First-principles data

When Ga3InP2As2 (space group P3m1) (under 2 GPa pressure) is calculated with PBEsol, the volume is 22.1 Å³/atom.
When AgY2C (space group R-3m) is calculated with r2SCAN, the heat of formation is -0.37 eV atom⁻¹.
We ran PBEsol on CdPb4Se2Te3 (space group R3m) and found that its effective mass of electrons is 0.16 m₀.
When Co2PtNi5 (space group I4/mmm) is calculated with OFR2 (remark: doubtful: it includes the strain energy of another functional's geometry), the enthalpy of mixing ΔH_mix from the Pm-3m end members Ni3Co and Pt3Co is -6.088 meV/atom.
When Ca2PbSb2 (space group Immm) is calculated with MACE-MPA-0 (machine-learned potential), the bulk elastic modulus is 36 GPa.
We ran r2SCAN on Au3Ni (space group I4/mmm) and found that its bulk resistivity × MFP, c direction is 8.986 10⁻¹⁶ Ω m² and its energy difference ΔE with respect to the P4/mmm phase is 43.42 meV/atom.
When Pb3CdS3Se (space group R3m) is calculated with PBEsol, the volume is 31.8 Å³/atom.
When Ag2InGaSeTe3 (space group P1) (at 4 GPa) is calculated with HSE06, the volume is 28.7 Å³/atom.
We ran rMGGAC on Mg4AsPN6 (space group Cm) and found that its calculated band gap is 4.03 eV.
When ZrSr6O8 (space group Fm-3m) (under 2 GPa pressure) is calculated with SCAN+rVV10, the volume is 17.0 Å³/atom.
When Zr2NiPb (space group P21/m) is calculated with r2SCAN, the ⟨dNN⟩ (Pb site, 2-fold coordination) is 2.712 Å.
When MoW2Ru9 (space group P-3m1) is calculated with PBEsol, the average DOS within approximately ±0.4 eV of the Fermi level is 0.891 states/eV per atom, the Hill-averaged shear modulus GH is 187.0 GPa, the E_VRH is 473.2 GPa, the c11 is 625.8 GPa, the c12 is 213.0 GPa and the c13 is 170.5 GPa.